Computed values

- Si (Fd-3m, no. 227), Si vacancy at the core of a Lomer edge dislocation, Burgers vector 1/2⟨110⟩, line along ⟨110⟩, glide plane (001), core structure: 5/7 ring, one defect per 15.4 Å of line: dielectric-dependent r2SCAN hybrid on r2SCAN geometries (remark: the same calculation in r2SCAN missed its lab check; the crystal between the cell's cores is strongly sheared) defect–dislocation interaction energy at defect charge q = 0, with attraction counted as positive 2.15 eV
- GaAs (F-43m), Zn on Ga's site at the Ga core of the 90° Shockley partial, Burgers vector 1/6⟨112⟩, line along ⟨110⟩, glide plane (111), core structure: glide set, with the double-period reconstruction, one defect per 16.0 Å of line: dielectric-dependent r2SCAN hybrid on r2SCAN geometries (remark: the same calculation in r2SCAN missed its lab check in Si; includes the potential of a charged line, which depends on the cell) Eb to the dislocation (Eb > 0 attractive), EF at midgap, q_core = +1, q_bulk = -1 0.19 eV
- Mo (Im-3m, no. 229), iron replacing molybdenum at the pure edge (1/2)⟨111⟩ dislocation, b = 1/2⟨111⟩, ξ ∥ ⟨112⟩, (110) glide plane, defect repeated periodically every 7.7 Å along the line: RPBE on PBEsol geometries (remark: the same calculation in r2SCAN missed its lab check in other metals) defect–dislocation binding energy, positive for attraction 0.88 eV
- W (Im-3m), W vacancy at the 1/2⟨111⟩ edge dislocation, Burgers vector 1/2⟨111⟩, line along ⟨112⟩, glide plane (110), one defect per 7.7 Å of line: RPBE on PBEsol geometries (remark: the same calculation in r2SCAN missed its lab check) defect–dislocation binding energy, positive for attraction 2.20 eV
- Nb (Im-3m), Mn on Nb's site at the 1/2⟨111⟩ screw dislocation, Burgers vector 1/2⟨111⟩, line along ⟨111⟩, one defect per 8.5 Å of line: RPBE on PBEsol geometries (remark: the same calculation in r2SCAN missed its lab check in other metals; only the best place tried, as it's hardly bound or is repelled) defect–dislocation binding energy, positive for attraction 0.01 eV
- gallium nitride GaN (P6_3mc, no. 186), Mg_Ga at a c-type screw threading dislocation, [0001] Burgers vector, [0001] line, energetically preferred core among those found, defect–defect distance along the line 10.4 Å: HSE06 on r2SCAN geometries (remark: the same calculation in r2SCAN missed its lab check in Si) Eb to the dislocation (Eb > 0 attractive), EF − E_VBM = 1.36 eV 1.11 eV, Eb to the dislocation (Eb > 0 attractive), EF − E_VBM = 3.07 eV 0.73 eV
- Ir (Fm-3m), interstitial H at the 1/2⟨110⟩ edge dislocation, Burgers vector 1/2⟨110⟩, line along ⟨112⟩, glide plane (111), one defect per 9.4 Å of line: RPBE on PBEsol geometries (remark: the same calculation in r2SCAN missed its lab check in other metals) defect–dislocation binding energy, positive for attraction 0.62 eV
- Cu (Fm-3m, no. 225), W_Cu at the 60° 1/2⟨110⟩ dislocation, b = 1/2⟨110⟩, ξ ∥ ⟨110⟩, (111) glide plane, defect repeated periodically every 7.6 Å along the line: r2SCAN on PBEsol geometries (remark: this method missed its lab check) defect–dislocation binding energy, positive for attraction 0.14 eV
- Ru (P63/mmc), Rh on Ru's site at the prismatic ⟨a⟩ edge dislocation, Burgers vector 1/3⟨11-20⟩, line along [0001], glide plane (1-100), one defect per 8.5 Å of line: PBEsol (remark: the same calculation in r2SCAN missed its lab check in other metals) defect–dislocation binding energy, positive for attraction 0.26 eV
- SiC (P6_3mc, no. 186), tin on the silicon sublattice at the Si core of a basal 90° Shockley partial, 4H polytype, Burgers vector 1/3⟨1-100⟩, line along ⟨11-20⟩, glide plane (0001), core structure: glide set, with the double-period reconstruction, one defect per 12.3 Å of line: HSE06 on r2SCAN geometries (remark: the same calculation in r2SCAN missed its lab check in Si) defect–dislocation interaction energy at defect charge q = 0, with attraction counted as positive 0.92 eV
- indium phosphide InP (F-43m, no. 216), Be_In at the P core of the 90° Shockley partial dislocation, Burgers vector 1/6⟨112⟩, line along ⟨110⟩, glide plane (111), core structure: glide set, with the double-period reconstruction, one defect per 16.7 Å of line: HSE06 on r2SCAN geometries (remark: the same calculation in r2SCAN missed its lab check in Si; includes the potential of a charged line, which depends on the cell) defect–dislocation interaction energy at defect charge q = -1, with attraction counted as positive 0.53 eV
- Ge (Fd-3m, no. 227), interstitial hydrogen atom at a 30° Shockley partial dislocation, Burgers vector 1/6⟨112⟩, line along ⟨110⟩, glide plane (111), core structure: glide set, with its core atoms paired along the line, one defect per 16.1 Å of line: HSE06 on r2SCAN geometries (remark: the same calculation in r2SCAN missed its lab check in Si; an electronic state is unsure) Eb to the dislocation (Eb > 0 attractive), EF at midgap, q_core = -1, q_bulk = +1 0.70 eV, defect–dislocation interaction energy at defect charge q = +1, with attraction counted as positive 0.62 eV, defect–dislocation interaction energy at defect charge q = -1, with attraction counted as positive 0.86 eV
- Rh (Fm-3m, no. 225), Nb_Rh at the 60° 1/2⟨110⟩ dislocation, b = 1/2⟨110⟩, ξ ∥ ⟨110⟩, (111) glide plane, defect repeated periodically every 8.0 Å along the line: r2SCAN on PBEsol geometries (remark: this method missed its lab check in other metals) defect–dislocation binding energy, positive for attraction 0.42 eV